First-principles data

r²SCAN predicts that the 96 O atoms in amorphous mixed oxide of indium, gallium and zinc in the atomic proportions 1:3:2 (defect-free, quenched sample 8) (remark: such values missed their lab check; a learned potential made the glass) has a mean abs(C_Q) of O-17 over all sites of 4.11 MHz, a site-averaged magnitude of the ¹⁷O NMR quadrupolar coupling C_Q (66 sites with 3 metal atoms in the first coordination shell) of 4.76 MHz and a site-averaged magnitude of the ¹⁷O NMR quadrupolar coupling C_Q (29 sites with 4 metal atoms in the first coordination shell) of 2.62 MHz. r²SCAN gives amorphous gallium-zinc oxide (1:1 Ga:Zn) (defect-free) (remark: such values missed their lab check; a learned potential made the glass) a mean ¹⁷O QCC magnitude (C_Q, average of 8 quenched configurations) of 4.22 MHz, a mean absolute ¹⁷O quadrupolar coupling constant C_Q (minimum of 8 quenched samples) of 4.07 MHz, a ¹⁷O NMR quadrupolar coupling C_Q (mean absolute value, maximum over 8 melt-quench models) of 4.35 MHz, a 1σ quench-to-quench scatter of the mean absolute C_Q of ¹⁷O (8 quenched samples) of 0.09 MHz, a mean size of the quadrupole coupling C_Q of ⁶⁷Zn, mean over 8 quenched samples of 21.8 MHz and a minimum mean magnitude of the ⁶⁷Zn nuclear quadrupole coupling constant C_Q over 8 quenched samples of 20.0 MHz. HSE06 on r2SCAN geometries gives the 108 O atoms in amorphous In-Ga oxide (In:Ga = 1:2) (defect-free, quenched sample 8) (remark: such values missed their lab check; a learned potential made the glass) a mean abs(C_Q) of O-17 over all sites of 5.00 MHz, a site-averaged magnitude of the ¹⁷O NMR quadrupolar coupling C_Q (3 sites with 2 metal atoms in the first coordination shell) of 4.86 MHz, a site-averaged magnitude of the ¹⁷O NMR quadrupolar coupling C_Q (87 sites with 3 metal atoms in the first coordination shell) of 5.41 MHz and a site-averaged magnitude of the ¹⁷O NMR quadrupolar coupling C_Q (18 sites with 4 metal atoms in the first coordination shell) of 3.04 MHz. r2SCAN with semicore states gives amorphous Ga2O3 (a-Ga2O3) (defect-free) (remark: such values missed their lab check; a learned potential made the glass) a mean ¹⁷O QCC magnitude (C_Q, average of 8 quenched configurations) of 5.15 MHz, a mean absolute ¹⁷O quadrupolar coupling constant C_Q (minimum of 8 quenched samples) of 5.00 MHz, a ¹⁷O NMR quadrupolar coupling C_Q (mean absolute value, maximum over 8 melt-quench models) of 5.29 MHz, a 1σ quench-to-quench scatter of the mean absolute C_Q of ¹⁷O (8 quenched samples) of 0.09 MHz, a gallium-71 mean absolute C_Q (average of 8 quenched samples) of 18.0 MHz and an average magnitude of the ⁷¹Ga quadrupole coupling constant C_Q, minimum of 8 quenched samples of 17.4 MHz.